1. scandium indium gallium nitride Sc$_2$InGaN$_4$ in P3m1, uniaxial strain ε = +1.6% along [0001]: PBEsol on HSE06 bands+SOC spherically averaged electron mobility μ$_n$ (300 K) 510.5 cm²/Vs, longitudinal electron mobility (parallel to stress, 300 K) 291.4 cm²/Vs, mean transverse electron mobility (⊥ to the loading axis, 300 K) 620.1 cm²/Vs, direction-averaged hole drift mobility at 300 K 22.88 cm²/Vs, hole mobility along the stress direction at 300 K 0.040 cm²/Vs, μ$_p$ (⊥ stress, avg., 300 K) 34.30 cm²/Vs
2. Na3As-type sodium antimonide: PBEsol on HSE06 bands+SOC spherically averaged electron mobility μ$_n$ (300 K) 801.3 cm²/Vs, basal-plane electron mobility at 300 K 801.0 cm²/Vs, electron mobility (∥ c, 300 K) 801.8 cm²/Vs, direction-averaged hole drift mobility at 300 K 44.21 cm²/Vs, basal-plane μ$_p$ at 300 K 60.09 cm²/Vs, μ$_h$,c (300 K) 12.46 cm²/Vs
3. GaAlS$_2$Se in Cm: PBEsol on HSE06 bands+SOC spherically averaged electron mobility μ$_n$ (300 K) 227.3 cm²/Vs, longitudinal electron mobility (parallel to stress, 300 K) 238.7 cm²/Vs, mean transverse electron mobility (⊥ to the loading axis, 300 K) 221.6 cm²/Vs, direction-averaged hole drift mobility at 300 K 15.57 cm²/Vs, hole mobility along the stress direction at 300 K 30.05 cm²/Vs, μ$_p$ (⊥ stress, avg., 300 K) 8.334 cm²/Vs
4. TiSiC$_2$ in R3m, uniaxial strain ε = -1% along [0001]: PBEsol on HSE06 bands+SOC (remark: doubtful) spherically averaged electron mobility μ$_n$ (300 K) 83.74 cm²/Vs, longitudinal electron mobility (parallel to stress, 300 K) 72.10 cm²/Vs, mean transverse electron mobility (⊥ to the loading axis, 300 K) 89.57 cm²/Vs